Formula, Space group, System, Theory, Result
monoclinic HfO2, P21/c, Re-for-Hf substitution, HSE06, "nearest-neighbour distance dNN of Re (neighbour: O), charge 0 1.95 angstrom; off-centre displacement of the Re atom at charge 0 0.23 angstrom; nearest-neighbour distance dNN of Re (neighbour: O), charge -1 2.00 angstrom; off-centre displacement of the Re atom at charge -1 0.22 angstrom; nearest-neighbour distance dNN of Re (neighbour: O), charge -3 2.07 angstrom; off-centre displacement of the Re atom at charge -3 0.68 angstrom"
rock salt MgO, -, Re-for-Mg substitution, DD-RSH-CAM, "nearest-neighbour distance dNN of Re (neighbour: O), charge +2 2.03 angstrom; off-centre displacement of the Re atom at charge +2 0.00 angstrom; nearest-neighbour distance dNN of Re (neighbour: O), charge +1 2.05 angstrom; off-centre displacement of the Re atom at charge +1 0.01 angstrom; nearest-neighbour distance dNN of Re (neighbour: O), charge 0 2.16 angstrom; off-centre displacement of the Re atom at charge 0 0.00 angstrom"